- thiospinel NiCo2S4: HSE06 hybrid DFT calculated band gap 0.00 eV [observed: band gap 0 eV (spinel, metallic, no gap)]
- ordered Ga0.5Al0.5Cl2 (Pnna, orthorhombic): HSE06 hybrid DFT calculated Eg^dir 5.41 eV, calculated band gap with SOC 5.25 eV
- Nb3Mo7 (C2/m, monoclinic): r2SCAN meta-GGA volume per atom 16.2 Å³/atom
- orthorhombic ZnSb, elements: metals: r2SCAN+rVV10 lowest antisite pair formation energy 1.74 eV